[r²SCAN with HSE06 band edges] rhombohedral indium gallium zinc oxide (ZnInGaO₄) (space group R3m), chromium incorporated on the zinc sublattice (Cr_Zn) (remark: such peaks were too low in GaN; this method missed its lab check on levels): vertical emission energy for radiative hole capture by the +1 state = 1.16 eV
[DFT-r2SCAN] a-In–Ga–Zn–O with cation ratio In:Ga:Zn = 3:1:2, Ga atom (bonded to 4 O; 3.70 Å from the defect) at an O vacancy holding one H (charge -1; as H on metal; the missing O was bonded to 2 In, 1 Ga and 1 Zn; nearest metals Ga at 1.9 Å, Zn at 1.9 Å, In at 2.1 Å, In at 2.3 Å and In at 3.7 Å) (remark: not checked against measurements; a learned potential made the glass; metals trap two of the electrons, and in HSE06 such forms are almost never as stable as charge +1; without the cell's charged background, about 0.2 eV higher per unit of positive charge; with the core hole its sign may differ): initial-state Ga 1s core-level shift (CLS) from the mean Ga binding energy in the defect-free film = -0.27 eV, Ga 1s binding energy shift without final-state effects, relative to the same atom in the absence of the defect = -0.08 eV